At the r²SCAN level, SrNi2SnSb (P4/nmm) shows a computed band-gap energy of 0.00 eV. According to r2SCAN+rVV10, LiTlHgTe2 (C2/m) has an energy above the convex hull of 30 meV/atom, an atomization energy per atom of 2.45 eV atom⁻¹, a calculated density of 7.46 g/cc and a formation energy per atom including spin-orbit coupling of -0.479 eV atom⁻¹. At the r2SCAN+U+rVV10 level, Co(SO4)2 (C2/m) shows a size of the S NMR quadrupolar coupling CQ of 8.43 MHz and a highest pure quadrupole resonance frequency of sulfur of 4.22 MHz. At the r²SCAN level, Y2Cu3Au (Imm2) shows an unscreened free-electron (Drude) plasma energy of 4.07 eV, a lowest bare plasma energy over all polarisations of 3.48 eV, a first (lowest) plasmon energy of 11.99 eV, a localized surface plasmon resonance quality factor −ε1/ε2 at 633 nm of 0.85, a solar absorptance αs (opaque) of 34 % and a luminous transmittance T_lum for a 10 nm thin film of 39 %. At the r²SCAN level, LaPt4Si (Cmcm) shows an avg. Bader charge (La) of 1.66 e, an avg. Bader charge (Pt) of -0.78 e and an avg. Bader charge (Si) of 1.47 e. According to r²SCAN, Ba2RhAu (Amm2) has a formation energy of -0.47 eV atom⁻¹. At the r²SCAN level, LaSbS3 (Pnma) shows an energy above the convex hull of 41 meV/atom, an atomization energy per atom of 4.44 eV atom⁻¹, a calculated density of 4.99 g/cc and a formation energy per atom including spin-orbit coupling of -1.365 eV atom⁻¹. According to r²SCAN, Cu2Au8Ga (C2/m) has a 3d orbital population per Cu atom (occupied states) of 9.8, an occupied Cu 3d band centre relative to EF of -2.37 eV, a 5d orbital population per Au atom (occupied states) of 9.7, an occupied Au 5d band centre relative to EF of -4.59 eV, a 4s orbital population per Ga atom (occupied states) of 1.5 and an occupied Ga 4s band centre relative to EF of -6.47 eV. At the HSE level, BaSr2CoO5 (I4/mcm) shows a maximum absolute local magnetic moment on Co (atomic-sphere integration) of 3.04 Bohr magnetons and a maximum absolute local magnetic moment on O (atomic-sphere integration) of 0.37 Bohr magnetons. At the r²SCAN level, Ca2Pt3InSi4 (P-4m2) shows a principal EFG component Vzz at the Ca site of 1.46 ×10²¹ V/m², an asymmetry parameter of the electric field gradient at Ca of 0.32, a size of the Ca NMR quadrupolar coupling CQ of 1.44 MHz, a highest pure quadrupole resonance frequency of calcium of 0.306 MHz, a principal EFG component Vzz at the In site of -7.56 ×10²¹ V/m² and an asymmetry parameter of the electric field gradient at In of 0.00. According to r²SCAN, the 99Ru Mössbauer spectrum of NbRu6Al5 (Immm) has an average Mössbauer isomer shift (IS) referenced to ruthenium metal of -0.35 mm/s. At the r²SCAN level, SrLaGa2 (P21/m) shows an ε2^inter(3 eV) of 7.5 and an ε2^inter(5 eV) of 7.2.